α-MgH2 (P42/mnm) by BLYP → lattice constant a 4.552 Å, lattice constant c 3.002 Å [expt.: a = 4.517, c = 3.02 Å (tetragonal)]
Lu5Ge3 (P63/mcm) by r2SCANh → lattice constant a 8.255 Å, lattice constant c 6.199 Å [expt.: a = 8.24, c = 6.17 Å (hexagonal)]